Calculated properties

Q: What does r2SCAN+rVV10 give for tetragonal MnAg3Se4 in #121?
A: The DOS within ~0.4 eV of E_F is 0.589 states/eV per atom, the spin polarization around the Fermi energy is 41.52 % and the maximum local spin moment is 3.447 μ_B.

Q: What does OFR2 give for orthorhombic Au2Cu4MgZn in #21?
A: The atomic volume is 13.7 Å3/atom.

Task: estimate the AM05 result for a neutral Ru vacancy in RuIn2 in P4/mmm (24-atom cell, In-rich) (remark: doubtful: it includes the strain energy of another functional's geometry).
Answer: defect formation energy 0.33 eV

Task: estimate the HSE06@PBE result for the (001) surface of scheelite-type CaMoO4 in I41/a (8.5 Å film).
Answer: electron affinity (EA) 3.34 eV